Computed values

Fe6SiN2 in P-31m (under 15 GPa) was studied in MACE-MPA-0 (machine-learned potential), where its mean atomic volume equals 10.0 A^3/atom. Pt3ZrO in Pm-3m was studied in PBEsol, where its calculated band gap Eg equals 0.00 eV. Within r2SCAN+rVV10, CeCoSi in P4/nmm is found to have a net spin moment of 0.42 μB/atom. As2Sb2Se3Te3 in Imm2 was studied in PET-OMat-S (machine-learned potential), where its lowest zone-center optical phonon frequency (negative if imaginary) equals -77.08 cm^-1. Within OFR2, Ca2ZrS2Se2 in I4/mmm (remark: doubtful: the gap is so narrow that the bands may be crossed or inverted) is found to have a calculated Eg (direct) of 0.358 eV. Within HSE06, Cd3STe2 in P3m1 is found to have a calculated band gap Eg of 0.97 eV. Within WC, AgAl3Bi2Se2 in P-4m2 (remark: doubtful: it includes the strain energy of another functional's geometry) is found to have a heat of formation of -0.17 eV atom⁻¹. CoNi5 in P4/mmm (+1% isotropic strain within the (001) plane) was studied in r2SCAN, where its net spin moment equals 0.92 μB/atom. Si5CSn4 in R3m (under 3 GPa) was studied in PET-OMat-S (machine-learned potential), where its mean atomic volume equals 23.0 A^3/atom. Within PET-OMat-S (machine-learned potential), RuCo2CuAl4 in I4/mmm (+1.5% isotropic strain within the (001) plane) is found to have a mean atomic volume of 12.6 A^3/atom. InGa4Sb2As3 in Imm2 was studied in PET-OMat-S (machine-learned potential), where its mean atomic volume equals 27.4 A^3/atom. PtNi2CuCo4 in P4mm was studied in PBEsol, where its DOS near EF (about ±0.2 eV) equals 1.239 states/eV per atom, its DOS spin polarization near EF equals -72.31 %, its VRH Young's modulus equals 281.6 GPa, its C11 equals 421.3 GPa, its C12 equals 105.8 GPa and its C13 equals 179.8 GPa. Zr2Ir2Al3Ga in Cm (+1% biaxial strain in the (010) plane) was studied in PET-OMat-S (machine-learned potential), where its elastic strain energy equals 1.888 meV atom⁻¹ and its avg. in-plane stress (+ = tension) equals 1.775 GPa. Pt3Au in Cmmm was studied in HSE06, where its DOS near EF (about ±0.2 eV) equals 0.714 states/eV per atom and its average vF equals 6.186 10⁵ m/s. Sn2Pb2SeTe3 in Cmmm was studied in MACE-MPA-0 (machine-learned potential), where its mean atomic volume equals 32.9 A^3/atom. Within G0W0+BSE, CaBi2ZrO6 in R3 is found to have a median energy of optical transitions of 6.199 eV. Sr2La2ZnW2O12 in R-3 was studied in CHGNet 0.3.0 (machine-learned potential) (remark: without LO-TO splitting), where its maximum zone-center phonon frequency (no LO-TO splitting) equals 743 cm^-1. Within PBEsol+DMFT, PtSn2Nb2S10 in P-3m1 (at 4 GPa) is found to have a largest persistent d-electron local moment in the paramagnet of 0.212 Bohr magnetons, a maximum equal-time d-shell moment of 1.683 Bohr magnetons and a QP mass enhancement of 1.158. TiPt3 in Pmmn was studied in SOGGA, where its DOS near EF (about ±0.2 eV) equals 0.426 states/eV per atom. ordered GaAs0.5Sb0.5 in Fdd2 (I-4 atomic arrangement) was studied in r2SCAN, where its length of lattice vector a equals 8.351 angstrom, its lattice constant b equals 8.358 angstrom, its lattice constant c equals 11.75 angstrom, its theoretical density equals 5.444 g/cc and its mean distance to the closest neighbouring atom equals 2.513 angstrom. Within PBEsol, NaScTa2O6 in Fm-3m is found to have a DOS near EF (about ±0.2 eV) of 0.534 states/eV per atom. B6As5Sb in Cm (-1% isotropic strain within the (001) plane) was studied in r2SCAN, where its reciprocal of the direction-averaged inverse hole effective mass equals 0.224 m₀, its elastic strain energy equals 2.929 meV atom⁻¹ and its avg. in-plane stress (+ = tension) equals -3.236 GPa. Within r2SCAN, a sheet of VOCl is found to have a length of lattice vector a of 3.328 angstrom, a lattice constant b of 3.761 angstrom, a mean distance to the closest neighbouring atom of 2.103 angstrom, a thickness d from the bottommost to the topmost atom of 5.234 angstrom, a min. Cl–1NN distance of 2.375 angstrom and a maximum distance from Cl to its first-shell neighbors of 2.375 angstrom. C18H4I4N4S4 in P-1 was studied in rVV10 (remark: without LO-TO splitting), where its maximum zone-center phonon frequency (no LO-TO splitting) equals 3105 cm^-1.